Calculated properties

formula; symmetry; system; method; remark; result; measured
rutile titania; P4₂/mnm, tetragonal; -; RPBE; doubtful: it includes the strain energy of another functional's geometry; energy of formation -2.79 eV/atom; formation enthalpy = -945 kJ/mol (rutile, 298 K)
tetragonal TeSe; P4/mmm, tetragonal; uniaxially strained by -0.75% along [110]; PET-OMAD-S (machine-learned potential); -; volume 26.1 Å³/atom; -
GeSi2N4; R3m; at 8 GPa; r²SCAN; -; hole mass (harmonic mean over directions) 0.840 m_e; -
rhombohedral ordered In₁.₅Ga₀.₅O₃; R3, rhombohedral; -; SevenNet-0 (machine-learned potential); -; volume 12.4 Å³/atom; -
tetragonal CsRbFCl; P4/mmm, tetragonal; -; GW (G0W0 from PBEsol); -; theoretical smallest direct gap 7.484 eV; -
orthorhombic CoNiGe₂; Pmn2₁, orthorhombic; -; rSCAN; -; density of states within about 0.2 eV of the Fermi level 0.316 states/eV per atom; -
ordered Sn₀.₅Ge₀.₅S₂; -; isolated sheet; HSEsol; -; electron affinity 5.45 eV; -
LiPb; P-6m2; -; PBEsol; doubtful; mean Fermi velocity 11.19 10⁵ m/s; -